Calculated properties

Calculations on PbHgTe2 (space group Amm2) with r²SCAN+rVV10 yield an E_form of -0.16 eV per atom.

Calculations on GaAlBP3 (space group Imm2) with RPA@r²SCAN yield an E_form of -0.40 eV per atom.

Calculations on Cu4CdHgBr8 (space group Amm2) with optB88-vdW yield an E_form of -0.72 eV per atom.

Calculations on BaAl2S4 (space group I422) with PET-MAD-S 1.6 (machine-learned potential) yield an E_form of -1.75 eV per atom.

With MS2, we obtain for AlB4NP4 (space group R3m) (remark: doubtful: it includes the strain energy of another functional's geometry) an E_form of -0.19 eV per atom.

Calculations on MnFe2B4 (space group Immm) with LDA (remark: doubtful) yield an E_form of -0.43 eV per atom.

Calculations on Lu2Pt5Si2 (space group P4/mmm) with PET-OMat-S (machine-learned potential) yield an E_form of -1.11 eV per atom.

Calculations on Lu2Rh5B4 (space group Fmmm) with PBEsol yield an E_form of -0.72 eV per atom.

Calculations on Mg2ScNbO6 (space group Fm-3m) with SCAN+rVV10 yield an E_form of -2.71 eV per atom.

Calculations on In2AlP3 (space group Cmcm) with PBEsol yield an E_form of -0.10 eV per atom.

Calculations on TiZr2SSe5 (space group P3m1) with LDA (remark: doubtful: it includes the strain energy of another functional's geometry) yield an E_form of -1.31 eV per atom.

Calculations on MgZn3W4Se16 (space group C2) with r2SCAN yield an E_form of -0.37 eV per atom.

With SG4, we obtain for Pt5ZnSi (space group P4/mmm) an E_form of -0.48 eV per atom.

Calculations on Ag2InGaSe4 (space group P-3m1) with HSE06 yield an E_form of -0.41 eV per atom.

Calculations on Sc4Co2Cu (space group R-3m) with GAM (remark: doubtful: it relaxed to a cell whose proportions differ from the given one's by over 8%) yield an E_form of 0.08 eV per atom.

With r²SCAN+rVV10, we obtain for C8H8OSe2 (space group P-1) (remark: doubtful: it includes the strain energy of another functional's geometry) an E_form of -0.10 eV per atom.